Computed values

compound, symmetry, system, method, remark, substitutional energy [eV]
Ge3Si, R3m, "P substituting for Ge (site 1 of 6), 1 in 24", HSE06, doubtful: it includes the strain energy of another functional's geometry, 0.80
Cs2KMoF6, Fm-3m, "Ba-on-Cs substitution (Ba_{Cs}), substituted fraction x = 1/6", PBEsol, -, 0.70
Sc4RhPdGa2, R-3m, "W-on-Sc substitution (W_{Sc}) (next to 4 Ga, 3 Pd and 1 Rh), substituted fraction x = 1/16", LDA, doubtful: it includes the strain energy of another functional's geometry, 2.48
Al3B5P5As3, P3m1, "Hg-on-Al substitution (Hg_{Al}) (site 2 of 3), substituted fraction x = 1/9", r2SCAN+D3(BJ), -, 2.05
La2IrGe3, Fmmm, "Pd-on-Ir substitution (Pd_{Ir}), substituted fraction x = 1/4", SevenNet-0 (machine-learned potential), -, -0.39
Sc5Ga2Si, Fmmm, "Mg-on-Sc substitution (Mg_{Sc}) (11-fold site), substituted fraction x = 1/20", OFR2, doubtful: it includes the strain energy of another functional's geometry, 0.66
monoclinic ZrO2, -, "Na-on-Zr substitution (Na_{Zr}), substituted fraction x = 1/8", HSE06, -, 12.49
Zr5Te6, P-3m1, "Lu substituting for Zr (site 1 of 4), 1 in 15", HSE06, -, -0.15
Si2GeSn, Pmm2, "As-on-Sn substitution (As_{Sn}) (next to 2 Ge and 2 Sn), substituted fraction x = 1/8", optPBE-vdW, doubtful: it includes the strain energy of another functional's geometry, 0.02
MgSeO4, Pnma, "Zn-on-Mg substitution (Zn_{Mg}), substituted fraction x = 1/8", MACE-MPA-0 (machine-learned potential), -, 3.09
LaAuS2, Pbcm, "Zr substituting for La, 1 in 8", r2SCAN, -, 3.19
SrCa7, Fm-3m, "La substituting for Sr, 1 in 4", WC, doubtful: it includes the strain energy of another functional's geometry, 0.35
Hf3Zn3N, Fd-3m, "Ta-on-Hf substitution (Ta_{Hf}), substituted fraction x = 1/12", HSE06, doubtful: it includes the strain energy of another functional's geometry, 0.49
SnGe3Si2N8, R-3m, "Ga-on-Si substitution (Ga_{Si}), substituted fraction x = 1/4", PBEsol, -, 2.37
HfZrS3Te, P-3m1, "Br substituting for S (site 3 of 3), 1 in 18", HSE06+D3(BJ), doubtful: it includes the strain energy of another functional's geometry, 0.41
Ta2N, P-31m, "Sb substituting for Ta, 1 in 18", r2SCAN, -, 4.43
Zr3AlC, Cmcm, "Hf substituting for Zr (15-fold site), 1 in 18", HSE06, -, 0.05
Y2Cu4GaAl3, P-4m2, "Ge-on-Ga substitution (Ge_{Ga}), substituted fraction x = 1/4", r2SCAN, -, -0.04
Mg2Zn5O7, Imm2, "Hg-on-Zn substitution (Hg_{Zn}) (site 1 of 3), substituted fraction x = 1/10", WC, doubtful: it includes the strain energy of another functional's geometry, 2.53
A15 Nb3Al, -, "Sb-on-Al substitution (Sb_{Al}), substituted fraction x = 1/8", r2SCAN+SOC, -, -0.35
Ga2TeS, Cm, "Hg-on-Ga substitution (Hg_{Ga}) (site 1 of 6), substituted fraction x = 1/18", r2SCAN+rVV10, -, 1.62
Ti4Mn3Rh, Pmmm, "Re-on-Mn substitution (Re_{Mn}) (site 1 of 2), substituted fraction x = 1/12", r2SCAN, doubtful, -0.53
Nb2RuB2, P4/mnc, "Ga-on-B substitution (Ga_{B}), substituted fraction x = 1/16", BEEF-vdW, doubtful: it includes the strain energy of another functional's geometry, 2.11
MgLaNi2P2, P-3m1, "Al-on-Mg substitution (Al_{Mg}), substituted fraction x = 1/4", optPBE-vdW, doubtful: it includes the strain energy of another functional's geometry, 0.23
Ca2MgSe3, Immm, "S-on-Se substitution (S_{Se}) (site 2 of 2), substituted fraction x = 1/15", r2SCAN, -, -0.27
TiMo2S6, Cm, "Bi-on-Mo substitution (Bi_{Mo}) (site 2 of 2), substituted fraction x = 1/6", HSE06+D3(BJ), -, 4.98
MgPtAl5, P4/mmm, "Ga substituting for Al (11-fold site), 1 in 20", r2SCAN, -, 0.18
LaCuZnGa2, I-4m2, "Co-on-Cu substitution (Co_{Cu}), substituted fraction x = 1/5", HSE06, -, -0.09
TiTaNb6, Amm2, "Zr-on-Nb substitution (Zr_{Nb}) (site 2 of 4), substituted fraction x = 1/24", PET-OMat-S (machine-learned potential), -, 0.34
Ca5Zn2Al, Fmmm, "Sn-on-Zn substitution (Sn_{Zn}), substituted fraction x = 1/8", LDA, doubtful: it includes the strain energy of another functional's geometry, -1.08
Cr5B6, Cmmm, "Mn substituting for Cr (site 2 of 3), 1 in 20", MACE-MPA-0 (machine-learned potential), -, 0.10
NaLaFeWO6, P2_1, "Lu-on-La substitution (Lu_{La}), substituted fraction x = 1/4", optB88-vdW, doubtful: it includes the strain energy of another functional's geometry, 0.67